DFT results

According to HSE06-D3(BJ)//r2SCAN+rVV10 with a ωB97M-V cluster correction, the etch step (*O)3Si(OSi(CH3)3) + HF(g) + H2O(g) → (*O)2SiF(OSi(CH3)3) + *OH + H2O(g) (HF breaking the Si-O back bond, with H2O as the proton's relay) on amorphous SiO2 with 2.1 OSiMe3 and 2.1 OH per nm² (at the Si that starts bonded to O at 1.59, O at 1.61, O at 1.65 and O at 1.65 Å, whose 1.61 Å bond breaks, 1.45 nm² cell) (remark: r2SCAN+rVV10 missed its lab check on barriers; one patch of a glass that a learned potential made; one site of one small amorphous model; the saddle covers only part of the step) has an activation energy from the adsorbed state of 1.07 eV, a relative TS energy (separated reactants = 0) of 0.03 eV and an E(TS) − E(adsorbed products) of 0.56 eV.
According to HSE06-D3(BJ)//r2SCAN+rVV10, the reaction Ge2H6(g) → GeH3* + GeH3* (dissociative adsorption; the two halves go to facing atoms of two dimer rows) at whichever two nearby dimer atoms give the lowest path (bare Si and bare Si) on adsorbate-free Si(001)-(2×1) strained biaxially by +1.5% in the surface plane (2.44 nm² cell) (remark: r2SCAN+rVV10 missed its lab check on barriers; a barrierless path may exist; a spin crossing wasn't calculated; the path was followed in a higher electronic state) has an activation energy from the adsorbed state of 0.64 eV.
At the HSE06-D3(BJ)//r2SCAN+rVV10 level, the reaction AlCH3(g) + H* → AlH(CH3)* (insertion in a surface bond) at a surface Ga atom on H-terminated GaN(0001) (H on three top atoms in four, 1.05 nm² cell) (remark: not checked against measurements; a higher saddle may lie on the way; a lower path may exist) shows an activation energy from the adsorbed state of 2.82 eV, a saddle-point energy relative to the separated reactants of -0.21 eV and a backward reaction barrier of 2.35 eV.
According to RPBE//r2SCAN+rVV10, the ligand transfer F* + Al(CH3)3 → CH3* + AlF(CH3)2, which hands CH3 to a top Hf atom (originally bonded to 6 F; already with 1 CH3 in place of as many F) on HfF4(100) facet (1.52 nm² cell) (remark: r2SCAN+rVV10 missed its lab check on barriers; a higher saddle may lie on the way; a lower path may exist; the saddle may be that of another motion) has an activation energy from the adsorbed state of 0.40 eV, a transition-state energy vs. reactants at infinite separation of 0.54 eV and a reverse reaction barrier with the products still adsorbed of 0.46 eV.
At the RPBE//r2SCAN+rVV10 level, the reaction N-H* + SiH3(NEt2) → N-SiH3* + HNEt2 (first ligand exchange) on β-Si3N4(0001) with 6.0 NH2 and 6.0 NH per nm² (1.50 nm² cell) (remark: r2SCAN+rVV10 missed its lab check on barriers) shows an activation energy from the adsorbed state of 1.54 eV, a relative energy of the TS (separated reactants = 0) of 1.82 eV, an E(TS) − E(adsorbed products) of 1.64 eV and a largest energy rise from any state to any later state along the reaction coordinate, including product desorption of 1.82 eV.
According to r2SCAN on r2SCAN+rVV10 geometries, the reaction Ga-O + NH3 → Ga-NH2 + H-O of one molecule with one Ga-O bond in InGaZnO4 in the amorphous state (at one 1.84 Å bond picked as typical, with the attacked Ga bonded to 4 O, and the leaving O to 2 Ga and 1 Zn at angles of 118° and 122° to the bond) (remark: barely checked against measurements; a learned potential made the glass; other bonds change too; probably about 0.2 eV too low, to judge by coupled cluster on molecules; the search is unsure in glasses with a metal; includes the molecule's move from another atom, where it may react more easily; the attacked bond doesn't fully break) has an energy barrier relative to the most stable pre-reaction complex at the bond of 1.82 eV.
According to RPBE//r2SCAN+rVV10, the etch step HBr(g) → Br (on 1 Hf) + H (on 1 O), with the surface's Hf-F and Hf-F formed, and O-Hf and Hf-F parted (HBr splitting its H-Br bond, starting over Hf and O) on fluorinated monoclinic HfO2(-111) surface at a F coverage of 18.3 nm⁻² (1.31 nm² cell) (remark: not checked against measurements; a higher saddle may lie on the way; the saddle covers only a later part of the step; the surface is metastable, as it has a lower form) has an activation energy from the adsorbed state of 1.20 eV, a transition-state energy vs. reactants at infinite separation of 1.46 eV and a largest cumulative energy rise between any state and a later one on the reaction pathway of 1.53 eV.
At the r2SCAN+rVV10 level, the reaction H(g) + F* → HF(g) (abstraction by a radical) at a surface Si atom on otherwise H-terminated 4H-SiC(11-20) (a neighbouring C bears H, 1.07 nm² cell) (remark: this method missed its lab check on barriers; a barrierless path may exist; a lower path may exist) shows an activation energy from the adsorbed state of 1.61 eV, a saddle-point energy relative to the separated reactants of 1.54 eV, a reverse activation barrier measured from the adsorbed final state of 1.15 eV and an overall barrier height, largest energy difference between any state and a later, higher one, counting desorption of 1.61 eV.
At the HSE06-D3(BJ)//r2SCAN+rVV10 level, the reaction Al(CH3)2* → AlCH3* + CH3* (decomposition of an adsorbed fragment; the group's CH3 moves to a surface In atom that is bonded to its site, and its Al atom bonds to a surface P atom that is two bonds from its site) at two bonded surface atoms (In-CH3 and P-Al(CH3)2) on otherwise uncovered (110) surface of InP (1.47 nm² cell) (remark: r2SCAN+rVV10 missed its lab check on barriers; the surface rearranged as it relaxed) shows an E_act, measured from the start of the reaction coordinate of 0.73 eV and a backward reaction barrier of 0.34 eV.
According to HSE06-D3(BJ)//r2SCAN+rVV10, the reaction WF6 → WF5* + F* (dissociative adsorption) on InAs(110) surface, no adsorbates or surface termination groups (1.57 nm² cell) (remark: r2SCAN+rVV10 missed its lab check on barriers) has an activation energy from the adsorbed state of 0.80 eV, a saddle-point energy relative to the separated reactants of 0.12 eV, a backward reaction barrier of 0.34 eV and a max(E_j − E_i) over all states i and later states j of the reaction path of 0.80 eV.
According to RPBE//r2SCAN+rVV10, the etch step CH3F(g) → CH3 (on 2 Ni) + F (on 2 Ni) (CH3F breaking its C-F bond) on bare nickel (100) facet (0.96 nm² cell) (remark: not checked against measurements; a lower path may exist) has an activation energy from the adsorbed state of 1.11 eV, a transition-state energy vs. reactants at infinite separation of 1.36 eV, a backward reaction barrier of 1.86 eV and a largest cumulative energy rise between any state and a later one on the reaction pathway of 1.36 eV.
At the rev-vdW-DF2 on r2SCAN+rVV10 geometries level, the reaction Si-O + NH3 → Si-NH2 + H-O of one molecule with one Si-O bond in ZrSiO4 in the amorphous state (at one 1.67 Å bond picked for a low transition state, with the attacked Si bonded to 4 O, and the leaving O to 1 Si and 2 Zr at angles of 98° and 105° to the bond) (remark: barely checked against measurements; a learned potential made the glass; other bonds change too; probably about 0.2 eV too low, to judge by coupled cluster on molecules; the search is unsure in glasses with a metal; includes the molecule's move from another atom, where it may react more easily; a higher saddle may lie on the way) shows an energy barrier relative to the most stable pre-reaction complex at the bond of 1.28 eV.
At the RPBE//r2SCAN+rVV10 level, the etch step (*Ge)SiHF2 → *GeF + SiHF(g) (SiHF leaving) on H/Ge(111) at a coverage of one H on every top-layer Ge atom (1.25 nm² cell) (remark: r2SCAN+rVV10 missed its lab check on barriers; the products lie above the transition state; the saddle covers only part of the step; the saddle may be that of another motion) shows an activation barrier of 2.70 eV and an overall activation barrier including desorption (largest uphill energy difference from any state to a later one) of 2.92 eV.
According to r2SCAN+rVV10, the etch step HBr(g) → Br (on 2 Zn) + H (on 1 O), with the surface's O-Zn formed, and F-Zn and O-Zn parted (HBr splitting its H-Br bond, starting over Zn and O) on fluorinated wurtzite ZnO(10-10) with 11.9 F per nm² (1.34 nm² cell) (remark: not checked against measurements; no saddle was found; the barrier from the intact adsorbed state is unknown; the surface is metastable, as it has a lower form) has an activation energy barrier with the start of the path taken as zero of 0.00 eV.
According to rev-vdW-DF2//r2SCAN+rVV10, the ligand transfer F* + SiBr4 → Br* + SiFBr3, which hands Br to a top In atom (originally bonded to 3 O and 3 F) on F-terminated bixbyite In2O3(111) (3.4 F nm⁻²) (1.78 nm² cell) (remark: r2SCAN+rVV10 missed its lab check on barriers; a higher saddle may lie on the way; a lower path may exist; the barrier may be largely the molecule's release from another site; the reagent may bind far more strongly at the surface's O) has an activation energy from the adsorbed state of 1.04 eV and a maximum energy climb along the path through desorption, from any state to a later one of 1.04 eV.
According to RPBE//r2SCAN+rVV10, the reaction Sb(CH3)3(g) → Sb(CH3)2* + CH3* (dissociative adsorption) at the two atoms of one dimer (bare As and bare As) on β phase of the clean GaAs(001)-c(4×4) surface (the dimer is the middle one of its block, 1.28 nm² cell) (remark: r2SCAN+rVV10 missed its lab check on barriers; one fragment hasn't reached its own site) has an activation energy from the adsorbed state of 2.40 eV, a saddle-point energy relative to the separated reactants of 2.57 eV and a max(E_j − E_i) over all states i and later states j of the reaction path of 2.57 eV.
According to rev-vdW-DF2 on r2SCAN+rVV10 geometries, the reaction Si-O + HBr → Si-Br + H-O of one molecule with one Si-O bond in borophosphosilicate glass with three B and two P to 14 Si (modelled as Si28B6P4O75) (at the bond with the lowest transition state found) (remark: barely checked against measurements; the glass is a bond-switching model; probably about 0.2 eV too low, to judge by coupled cluster on molecules; a higher saddle may lie on the way) has an energy barrier relative to the most stable pre-reaction complex at the bond of 0.88 eV.
At the RPBE//r2SCAN+rVV10 level, the reaction ZnEt* → Zn* + Et* (further dissociation; following ZnEt2 → ZnEt* + Et*; the grafted Zn is bonded to three Al of the surface) on clean aluminum (111) surface (1.10 nm² cell) (remark: not checked against measurements) shows a reaction barrier of 0.86 eV and a backward reaction barrier of 0.45 eV.
At the HSE06-D3(BJ)//r2SCAN+rVV10 level, the reaction NH2* + H2O2 → OOH* + NH3 (surface group's replacement) on NH2/H-terminated AlN(10-10) (one NH2 per surface Al, one H per surface N) (0.93 nm² cell) (remark: not checked against measurements; other bonds change too) shows an activation energy from the adsorbed state of 0.82 eV, a relative energy of the TS (separated reactants = 0) of 0.07 eV and a reverse reaction barrier, measured from an intermediate of 0.21 eV.
According to r2SCAN+rVV10, the reaction O-H* + CoCp(CO)2 → O-Co(CO)2* + CpH (first ligand exchange) on hydroxylated α-Al2O3(0001), with 15.3 bridging OH per nm² (1.37 nm² cell) (remark: this method missed its lab check on barriers) has an activation energy from the adsorbed state of 2.66 eV, a saddle-point energy relative to the separated reactants of 1.84 eV and a reverse activation barrier measured from the adsorbed final state of 0.16 eV.
According to RPBE//r2SCAN+rVV10, the reaction I* + H* → HI(g) (recombinative desorption) at two neighbouring top atoms (Ge-I and Sn-H) on otherwise H-passivated Ge(111) surface (1.25 nm² cell) (remark: r2SCAN+rVV10 missed its lab check on barriers; no saddle was found) has a reaction barrier of 1.43 eV.
According to ωB97M-V//r2SCAN+rVV10, the reaction O-H* + Si2Cl6 → O-Si(SiCl3)Cl2* + HCl (first ligand exchange; SiCl3 = trichlorosilyl) on hydroxylated (0001) surface of hexagonal La2O3 with 10.0 OH groups per nm² (1.20 nm² cell) (remark: r2SCAN+rVV10 missed its lab check on barriers; a higher saddle may lie on the way; a lower path may exist; the products lie above the transition state; the saddle covers only part of the step; the saddle may be that of another motion) has a reaction barrier starting from an intermediate, E_act of 0.10 eV and a saddle-point energy relative to the separated reactants of -2.59 eV.
According to PBE0-D3(BJ) on r2SCAN+rVV10 geometries, the reaction Si-N + HCl → Si-Cl + H-N of one molecule with one Si-N bond in a-SiCN:H (21 at.% H, Si46N32C26H28) (at the bond with the lowest transition state found) (remark: barely checked against measurements; the glass is a bond-switching model; this glass's gap and easiest reactions may be those of defects; probably about 0.2 eV too low, to judge by coupled cluster on molecules; the molecule may have easier ways to react; the attacked bond doesn't fully break) has an energy barrier relative to the most stable pre-reaction complex at the bond of 0.18 eV.
At the RPBE//r2SCAN+rVV10 level, the reaction MeOH → OMe* + H* (dissociative adsorption) on W(110)-(2×1)-O surface (0.5 ML, threefold hollow sites) (1.13 nm² cell) (remark: r2SCAN+rVV10 missed its lab check on barriers) shows an activation energy from the adsorbed state of 0.35 eV, a saddle-point energy relative to the separated reactants of 0.26 eV and a backward reaction barrier of 0.22 eV.
At the r2SCAN+rVV10 level, the etch step *YF2 + *O + HF(g) + HF(g) → *YF2-F + *O-H + HF(g) (HF splitting its H-F bond over YF2 and O, with a second HF as the proton's relay) on fluorinated bixbyite Y2O3(111) at 9.3 F/nm² (at a site with one Y that starts bonded to O at 2.20, O at 2.22, O at 2.28, O at 2.33, F at 2.29 and F at 2.38 Å, 1.94 nm² cell) (remark: not checked against measurements; no saddle was found; the barrier from the intact adsorbed state is unknown; the surface has many forms, and lower ones may exist) shows an activation energy barrier with the start of the path taken as zero of 0.00 eV and an overall activation barrier including desorption (largest uphill energy difference from any state to a later one) of 0.82 eV.